We ran LC-ωPBE-D3(BJ)/SMD//B3LYP-D4 on the aqueous-phase peracetic acid oxidation of the Si-Ge bond in a SiF₃-Ge(GeH₃)₃ cluster representing SiGe (3 extra explicit H2O, [etchant] = 1 M, multistep oxidation, not the lowest path found) (remark: this method missed its lab check; ωB97M-V's barriers for Ge and SiGe are far above those from measured etch rates) and found that its Gibbs energy barrier at 25 °C (largest rise from the reactants or any minimum reached first) is 68.8 kJ/mol.